First-principles data

CsNaSb [C2/m] by r2SCAN+rVV10 => heat of formation -0.52 eV/atom
orthorhombic CsSnBi [Pnma], temperature: 300 by r²SCAN => c-axis lattice thermal conductivity at room temperature from the Boltzmann transport equation with r2SCAN 0.13 W/(m K)
hexagonal Ti2ZnO [P63/mmc] by r2SCAN+rVV10 => D_calc 5.77 g cm⁻³, energy above the convex hull of competing phases 146 meV/atom, E_coh 5.05 eV/atom, DOS at EF 0.38 per eV per atom
hexagonal Y3AlN2 [P63/mmc] by r2SCAN, from the Fermi surface => mean plasma energy ħω_p 3.65 eV
hexagonal YbGa2N2 [P63/mmc] by r²SCAN => shear modulus 94 GPa, Young's modulus E 228 GPa
orthorhombic LuAlO3 [Pnma], temperature: 300 by Boltzmann equation in PET-MAD, on a structure that the potential relaxed and DFT didn't => off-diagonal fraction κOD/κL at room temperature (phonon Boltzmann transport, MLFF) 5.52 %, four-phonon scattering rate normalized to the total rate for heat-carrying phonons at room temperature (BTE with MLP force constants) 4.0 %, Λ at κ_cum/κL = 0.5 (MLP-based phonon BTE, 300 K) 70.1 nm, a-axis lattice thermal conductivity at room temperature (BTE, machine-learned potential) 9.30 W/(m K), lattice thermal conductivity along the b axis at room temperature from the Boltzmann transport equation with a machine-learning potential 10.38 W/(m K), c-axis κ_lat at room temperature from Boltzmann transport with a machine-learned force field 11.33 W/(m K); vs measured: thermal conductivity 11 W/(m K) (perovskite, single crystal, undoped, approximate literature average), thermal conductivity 11 W/(m K) (perovskite, 298 K, undoped, average of literature values)
orthorhombic ZrTi2GeN [Cmcm] by PBEsol => heat of formation -1.24 eV/atom
trigonal Ca2YS3 [P-3m1] by r²SCAN => reflectance difference between polarizations at 633 nm 28 points, avg. imaginary dielectric constant from band-to-band transitions (800–2500 nm) 5.4, volume-normalized absorption cross-section of a small spherical particle in water, averaged over λ = 700–1350 nm 31.0 μm² per μm³, volume-normalized absorption cross-section of a small spherical particle in water, averaged over λ = 400–700 nm 8.1 μm² per μm³
Pb2MnTiO6 [I4mm] by r2SCAN+U => K0 102 GPa
beta-GaS [P63/mmc] by a model fitted to full electron-phonon transport (PBEsol, on bands fitted to HSE06's) => n-type PF_max (averaged over directions, model fitted to full electron-phonon matrix elements) 17 μW/(cm K²)
orthorhombic Cs2HgSnTe4 [Fddd] by r²SCAN => optical dielectric constant calculated with r2SCAN 6.50
trigonal Sb2Te(02-21) surface [P-3m1] by r2SCAN+rVV10 => work function Φ 4.61 eV
triclinic Mg2B2O5 [P-1] by r²SCAN => D_calc 2.92 g cm⁻³, energy above the convex hull of competing phases -17 meV/atom, E_coh 6.18 eV/atom; vs measured: density 2.92 g/cm³ (triclinic)
ErIrBe4 [F-43m] by HSE06 (remark: 4f levels left out) => computed bandgap energy 1.17 eV
Zn3Ga4Hf8N8S2Cl4 [P-3] by r2SCAN+rVV10 => D_calc 7.59 g cm⁻³, E_coh 5.70 eV/atom, DOS at EF 0.112 per eV per atom
rhombohedral GaSiTe [R-3m] by an independent-particle absorption spectrum (r2SCAN+rVV10, shifted to HSE06's gap) (remark: by direct transitions alone, 1.27 eV above the indirect gap) => photon energy at which the absorption coefficient reaches 1 μm⁻¹ 2.44 eV